Simulation summary

WTaTi(11-20) (P3m1, No. 156), 11.3 Å thick film
functional: DFT-PBEsol
electron work function: 4.74 eV

PtCo2Ni3 (Pm, No. 6)
functional: DFT-PBEsol
ΔE_f: -0.01 eV/atom

AuBaSbTe3(0 1 0) (P2_1/m, No. 11), 11.1 Å thick film
functional: HSEsol
calculated E_g: 1.27 eV

ZnCoMn2(1 1 0) (F-43m, No. 216), 4.0 Å thick film
functional: AM05
net magnetic moment μ: 2.17 Bohr magnetons per atom